crystal; theory; remark; result
single Co adatom on Al(111) with 0.25 ML Ga substituted into the top layer; RPBE; "not checked against measurements; the adatom is metastable, as it's lower once it enters or rearranges the surface; functionals disagree on its spin; the added element's arrangement is assumed"; "E_a for hopping along the fast-diffusion direction 0.365 eV; E_a (exchange mechanism, adatom with surface atom) 0.150 eV"
adsorbed Mn monomer on compressively strained Cu(110) (1.5%, biaxial); RPBE; not checked against measurements; "E_a for hopping along the fast-diffusion direction 0.147 eV; ΔE_hop, second easiest direction 0.955 eV; E_a (exchange mechanism, adatom with surface atom) 0.154 eV"